- ZnBe3Te2S2 (#35): DFT-PBEsol (remark: doubtful) static dielectric constant 9
- (110) NH4At surface (#215), 6.2 Å thick film: DFT-PBEsol electron affinity 2.5 eV
- MgCaLiNaBr6 (#146): DFT-PBEsol calculated band gap 4.2 eV
- Cd2MgS3, thin film exposing the (10-10) face, thickness ≈ 10 Å, indexed as {211} in the underlying cubic cell, Hg substituted for the outermost Cd: hybrid DFT (HSE06) calculated band gap 1.2 eV